| Compound | Space group | System | Method | Remark | Result |
|---|---|---|---|---|---|
| a-Si3N4 slab terminated by NH2 (4.3 nm⁻²) and NH (4.3 nm⁻²) | - | reaction N-H* + Hf(MeCp)2Me(OMe) → N-Hf(MeCp)2(OMe)* + CH4 (Hf(MeCp)2Me(OMe) = methoxo(methyl)bis(methylcyclopentadienyl)hafnium) at a full inhibitor layer of acetic acid (bound by AcOH + NH2* → C2H3O2* + NH3; 4.3 per nm²), 1.16 nm² cell, gas at 10 Pa | transition-state theory on ωB97M-V//r2SCAN+rVV10 | not checked against measurements; a spectator ligand has slipped on or left its metal; its edge-sharing tetrahedra may be unusually reactive; one patch of a glass that a learned potential made; the slab has a lower form; with estimated vibrations | log₁₀ of the net reaction rate per surface site (s⁻¹) at 150 °C, side reactions ignored -25.9; log₁₀ of the net reaction rate per surface site (s⁻¹) at 250 °C, side reactions ignored -21.9; log₁₀ of the net reaction rate per surface site (s⁻¹) at 350 °C, side reactions ignored -19.1 |
| reaction Ir(MeCp)(cod)* → Ir(cod)* + (MeCp)* on Ir(111) precovered with 0.6 (MeCp) per nm² | - | 1.61 nm² cell, cod: 1,5-cyclooctadiene | harmonic transition-state theory on RPBE//rev-vdW-DF2 | the saddle is mainly another motion than the bond's breaking; may be too fast, as any rise to the separated fragments isn't counted; the reactant is unbound in this method, so this means little | log10 of the forward rate constant in s⁻¹ at 200 °C -4.2; log10 of the forward rate constant in s⁻¹ at 300 °C -1.2; log10 of the forward rate constant in s⁻¹ at 400 °C 1.0 |
| gas-phase F-loss channel [MoF5(OH)]⁺ → [MoF4(OH)]⁺ + F | - | - | ωB97M-V//ωB97X-D3(BJ) | not checked against measurements; a structure keeps a stray imaginary mode | fragmentation energy at 0 K 1.24 eV |
| SiO2 on polar-face GaN | - | model's 2 Ga atoms bonded to three N and one H in the GaN in a stack | PBEsol on HSE06 geometries | atoms' shifts narrowly missed their lab check; one small model of the interface | mean initial-state Ga 2p BE shift vs. the mean line inside the GaN -0.53 eV; lower end of the range of initial-state Ga 2p binding energy shifts from the average line inside the GaN -0.60 eV; max ΔBE(Ga 2p), initial state only, vs. the mean line inside the GaN -0.46 eV |
| clean (110) surface of NiAl | - | C atom (bonded to 2 O and C, and to Ni of the surface) of intact adsorbed CF3COOH, coverage 1.08 per nm² | PBEsol ΔSCF on r2SCAN+rVV10 geometries | its lab check passed, but had no case like this | C 1s core-level binding energy (CLBE, Fermi-level reference, aligned to one measured peak) 286.77 eV |
| polar orthorhombic (Pca21) ZrO2 with Cd on 6.25% of the cation sites and compensating vacancies on 3.12% of the O sites | - | stress-free, one quasi-random Zr30Cd2O62 cell | LDA | - | mean static k value at fixed strain 24.4; static dielectric tensor component ε_11 at fixed strain, with 1 along the long axis a 21.3; static dielectric constant along b at fixed strain 25.3; low-frequency dielectric constant along [001], the polar axis, at constant strain 26.5 |
| amorphous In-Zn-O with In:Zn = 1:1 | - | O atom (bonded to 1 In and 3 Zn; 3.01 Å from the defect) at interstitial H (charge -1; as H on metal; nearest metals Zn at 1.7 Å, Zn at 1.8 Å, In at 2.2 Å, Zn at 3.3 Å and Zn at 3.3 Å) | HSE06 on r2SCAN geometries | such values missed their lab check; a learned potential made the glass; usually not the lowest form at this charge; includes a lasting rearrangement of the glass | ¹⁷O quadrupole coupling constant (C_Q) 1.67 MHz |
| atomic Si on the Rh(100) surface | - | 1.7 Si atoms/nm², most stable site | BEEF-vdW on rescaled rev-vdW-DF2 geometries | the same calculation in rev-vdW-DF2 missed its lab check on pure metals | adsorption energy (Si taken from solid Si, negative if exothermic) -1.80 eV |
| gas-phase dissociation Si(CH2Ph)F3⁻ → Si(CH2Ph)F2 + F⁻ | - | - | ωB97M-V//ωB97X-D3(BJ) | not checked against measurements; the ion is at best metastable | fragmentation energy at 0 K 3.06 eV |
| unsupported (110) thin film of fluorite-structured CeO2 (Fm-3m) with 8 cation layers | - | at -2% biaxial strain, bare | r2SCAN+rVV10 | this method missed its lab check | (d_1,2 − d_bulk)/d_bulk for cation planes numbered from the surface (mean over both sides of the slab) -11.7 %; (d_2,3 − d_bulk)/d_bulk for cation planes numbered from the surface (mean over both sides of the slab) 5.5 %; (d_3,4 − d_bulk)/d_bulk for cation planes numbered from the surface (mean over both sides of the slab) -2.3 %; (d_4,5 − d_bulk)/d_bulk for cation planes numbered from the surface (mean over both sides of the slab) 1.7 % |
| gas-phase reaction GaF3(NCMe) → GaF3 + MeCN | - | NCMe: acetonitrile | PBE0-D3(BJ) | this method missed its lab check | bond-breaking enthalpy at 298 K 110.2 kJ/mol; ΔrS(298 K, 1 bar) 131 J/(mol K) |
| Rb–Ba pair (neutral atoms, isolated) | - | lowest electronic state found, positive if the Ba end is positive | scalar-relativistic r2SCAN | - | net electric dipole at a pair distance of 0.8 Å 0.56 D; net electric dipole at a pair distance of 0.9 Å 0.88 D; net electric dipole at a pair distance of 1 Å 1.31 D; net electric dipole at a pair distance of 1.1 Å 1.69 D; net electric dipole at a pair distance of 1.2 Å 1.50 D; net electric dipole at a pair distance of 1.3 Å 0.59 D |
| near-interfacial H_i defect in the SiO2-on-Si(001) structure (model #2) | - | 0.4 Å into the Si from interface 2, bonded to 2 Si at charge +1, bonded to 1 Si at charge -1 | HSE06 | one site in one model | total spin magnetization in charge state -1 0.00 μB; minimum bond length at the H atom (H–Si bond), charge state -1 1.495 angstrom; Q(H) from IAO analysis, charge state -1 -0.14 e |
| α-GaN | - | diffusion of the Ca_Ga-v_Ga complex, path: the lowest for long-range travel within one plane, charge -4 | PBEsol | the pair may not be bound; a rival form or path lies close; not checked against measurements | lowest principal component of the activation elastic dipole tensor, transition state minus the orientation average of the ground state (positive if the crystal expands) -11.2 eV; middle eigenvalue of ΔP = P_saddle − ⟨P_ground state⟩, with ⟨ ⟩ the average over orientations (positive for lattice expansion) -4.2 eV; highest principal value of the activation elastic dipole tensor (saddle point minus orientation-averaged ground state, positive for expansion) 5.5 eV |
| the gas-phase reaction Sn(OiPr)2 → SnH(OiPr) + Me2CO | - | - | transition-state theory on r2SCAN-D4//PBE0-D3(BJ) | not checked against measurements; the saddle lies below the separated products | log10 of the first-order rate coefficient at the high-pressure limit, in s⁻¹, at 200 °C 2.3; log10 of the first-order rate coefficient at the high-pressure limit, in s⁻¹, at 300 °C 4.2; log10 of the first-order rate coefficient at the high-pressure limit, in s⁻¹, at 400 °C 5.6 |
| vacancy-compensated Ti-doped GaN in the layered hexagonal phase, kept flat, with 12.5% Ti and 4.17% vacancies per cation site | - | stress-free, one quasi-random Ga40Ti6N48 cell | r2SCAN+rVV10 | not checked against measurements | energy referenced to the wurtzite polymorph 333.9 meV per formula unit |
| Y_Hf–V_O pair at the 180° (010) DW in polar o-phase Hf0.5Zr0.5O2 (Pca2_1) | - | with the tetragonal pattern reversed and the polar layers in register, which is locally Pbca, cations ordered in planes that alternate along c, charge +1, defect at (0, 0, 0) and (-0.25, -0.25, -0.25) of the non-polar parent's cell, 3-fold O site, one defect per 53 Å² of wall, wall moving with oxygen crossing the cation plane | r2SCAN+rVV10 | not checked against measurements; a lower path may be missing; a well on the path isn't counted; uncorrected for its images' field, which can attract the wall | overall activation energy for the domain wall to cross the defect, easier direction 0.848 eV; overall activation energy for the domain wall to cross the defect, harder direction 1.598 eV |
| initially clean TiN(100) after O-for-N substitution at 5.6 nm⁻² | - | reaction N(surface) + 1/2 O2(g) → O(surface) + 1/2 N2(g), 0.71 nm² cell | rev-vdW-DF2//r2SCAN+rVV10 | not checked against measurements | avg. reaction energy, zero to current coverage -2.01 eV |
| Si0.25Ge0.75(001)-(2×1) with H background coverage around the reaction site | - | reaction SiH2Cl2(g) → SiH2Cl* + Cl* (dissociative adsorption) at the two atoms of one dimer (bare Si and bare Si), 2.51 nm² cell | rev-vdW-DF2//r2SCAN+rVV10 | r2SCAN+rVV10 missed its lab check on barriers; one random arrangement of the alloy | activation energy from the adsorbed state 0.15 eV; transition-state energy relative to the separated reactants -0.25 eV; E_a,rev 1.88 eV; effective energy barrier (largest climb from any state to any later state on the path) 0.15 eV |
| step NH3* + F* → NH2* + HF* on the Al-terminated γ-TiAl(110) surface | - | - | harmonic transition-state theory on r2SCAN+rVV10//rev-vdW-DF2 | the same calculation in rev-vdW-DF2 missed its lab check on barriers; the slab's lower magnetic state isn't used | 300 °C reverse rate constant per site at unit coverages, log10(k/s⁻¹) 7.5 |
| single Au atom on free-standing ML h-BN with an N-rich 5-7 tilt grain boundary (N-N bonds, misorientation 21.8°) | - | where it lands from above, in a periodic sheet of 96 atoms | r2SCAN+rVV10 | the cell has a second, opposite boundary | absolute HOMO level on the vacuum scale, atom side -5.27 eV; LUMO energy relative to the vacuum level on the atom's side -3.84 eV |
| Si at the Mo(110)/Ru(0001) coincidence interface | - | substituting for Mo 1.2 Å from the interface plane, one solute atom per 1.05 nm², matched at 15:16 surface cells, rotated by 24.7°, Ru strained by 3% and 0.9% | r²SCAN | not checked against measurements; an idealized interface, with no sites tried inside the Ru | segregation energy relative to a substitutional site in bulk Mo (negative = favorable segregation) -0.33 eV |
| CaPtSi (calcium platinum silicide) | Pnma, #62 | r2SCAN structure, axes b < a < c | r2SCAN with spin–orbit coupling | - | G/A (ballistic) across (111) 0.474 ×10¹⁵ S/m² |
| NH2N(ads) → NHN(ads) + H(ads) on HfN(100) with mixed Hf/N termination | - | - | r2SCAN+rVV10//rev-vdW-DF2 | not checked against measurements; the program warned about an electronic state | energy of reaction with all species adsorbed separately -0.68 eV |
| NH2/Ru(10-15) | - | 1.35 nm² cell | r2SCAN+rVV10//rev-vdW-DF2 | a forced packing, past saturation | mean energy of formation per adsorbate from NH3(g) and H2(g) at 16.2 per nm² 0.03 eV |
| WSi2 (tungsten silicide) | I4/mmm, #139 | cleavage along the (112) plane, C11b structure, cut between atomic planes 0.67 Å apart, with Si outermost on both sides | r²SCAN | - | unrelaxed separation energy at an opening displacement of 0.15 Å 0.181 J/m^2; unrelaxed separation energy at an opening displacement of 0.3 Å 0.624 J/m^2; unrelaxed separation energy at an opening displacement of 0.45 Å 1.216 J/m^2; unrelaxed separation energy at an opening displacement of 0.6 Å 1.879 J/m^2; unrelaxed separation energy at an opening displacement of 0.67 Å 2.197 J/m^2; unrelaxed separation energy at an opening displacement of 0.8 Å 2.784 J/m^2 |
| W at the Σ3 (112)[1-10] coherent twin boundary in bcc Mo | - | substituting for Mo, 8.22 solute atoms per nm² | PBEsol + Landauer transport | the same calculation in r2SCAN missed its lab check on pure metals' clean boundaries; the solute hardly binds there; the solute's site lies off the boundary plane; may not be converged | solute-induced increase in specific grain boundary resistance 0.039 fΩ m²; Sharvin-corrected specific resistance 0.687 fΩ m²; average probability of electron reflection 46.0 %; areal Landauer conductance 0.6694 ×10¹⁵ S/m² |
| bixbyite In2O3 | Ia-3, #206 | pair made of Ge at the In position and N at the O position, charge +1, spin 1/2, on the In site with 6 O at a mean 2.18 Å, about C1 symmetry, nucleus: In with 6 O at 2.12 to 2.29 Å, 4.06 Å from the atom with the most spin | DD-PBE0 on HSE06 geometries | this charge is never the stable one; the sign means little, as η is near 1 | ¹¹⁵In nuclear quadrupole coupling constant -138 MHz |
| H:Ge(001)-2×1 with one B atom paired with the first atom in its dimer | - | reaction H* + H* → H2(g) (recombinative desorption) at neighbouring atoms of two dimers in one row (Ge-H and Ge-H), no H on B, 2.56 nm² cell | transition-state theory on HSE06-D3(BJ)//r2SCAN+rVV10 | r2SCAN+rVV10 missed its lab check on barriers | log10 k (k in s⁻¹) at 300 °C -1.1; log10 k (k in s⁻¹) at 400 °C 1.0; log10 k (k in s⁻¹) at 500 °C 2.6 |
| [In(C7H5O2)(H2O)5]²⁺(aq) | - | octahedral, singlet, ligand bound by 1 carboxyl O; ligand, in any protonation state: benzoate | B3LYP-D4/C-PCM with no outer waters | - | largest harmonic vibrational wave number ν̃ 3795 cm⁻¹ |
| reaction between adsorbed H2O and one oxygen adatom to yield 2 surface-bound OH species on the Co/Si-terminated (100) face of CoSi | - | - | harmonic transition-state theory on r2SCAN+rVV10//rev-vdW-DF2 | the same calculation in rev-vdW-DF2 missed its lab check on barriers; the energy of spin polarization is rev-vdW-DF2's; the slab's lower magnetic state isn't used | 300 °C reverse rate constant per site at unit coverages, log10(k/s⁻¹) 6.8 |
| aqueous reaction HF + H16OSi10 (SMILES O[Si]12[SiH2][SiH]3[SiH2][SiH]([SiH2][SiH]([SiH2]3)[SiH2]1)[SiH2]2) → H17FOSi10 (SMILES O[Si]1(F)[SiH2][SiH]2[SiH2][SiH]([SiH3])[SiH2][SiH]([SiH2]2)[SiH2]1) | - | undissociated molecules at 1 mol/L in pure water, no explicit solvent | PBE0-D3(BJ)/SMD//B3LYP-D4 | checked against only a few measurements; the continuum hydrates HF too weakly | free energy of reaction ΔG_r (T = 25 °C) -67.5 kJ/mol |